DFT results

| compound | case | method | remark | stacking energy relative to AbC AbC [meV per unit cell] | vertical separation between the closest atomic planes of neighboring layers [Å] |
|---|---|---|---|---|---|
| parallel bilayer of ZrSe2 with its upper layer shifted 7/12 of the cell's long diagonal from AbC CaB stacking | sites lettered from the bottom, anions in capitals, AbC AbC is at 1/3 | r2SCAN+rVV10 | not checked against measurements | 31.29 | 3.267 |